DFT results

PET-OMat-S (machine-learned potential) predicts that the (110) facet of IrRhNiAl3 (space group P4mm) (8.4 Å film) has a γ_surf of 1.66 J/m².
r²SCAN predicts that the (11-20) facet of TlAlPAs (space group P3m1) (12.3 Å film) has a γ_surf of 0.41 J/m².
r²SCAN predicts that the (11-20) facet of GaAl4P4As (space group R3m) (5.8 Å film) has a γ_surf of 1.03 J/m².
LDA gives the (010) facet of Zr2CoP (space group P2_1/m) (7.3 Å film) (remark: doubtful: it includes the strain energy of another functional's geometry) a γ_surf of 2.25 J/m².
r²SCAN predicts that the (10-11) facet of ilmenite-type MgGeO3 (8.2 Å film) (remark: doubtful: it includes the strain energy of another functional's geometry) has a γ_surf of 1.88 J/m².
PET-MAD-S 1.6 (machine-learned potential) gives the (10-10) facet of Ga2InN3 (space group P-3m1) (8.0 Å film) a γ_surf of 2.22 J/m².
PBEsol predicts that the (010) surface of Fe3Co (space group Cmmm) (7.9 Å film) has a γ_surf of 2.74 J/m².
vdW-DF predicts that the (001) facet of rock-salt ZrN (13.8 Å film) (remark: doubtful: it includes the strain energy of another functional's geometry) has a γ_surf of 1.44 J/m².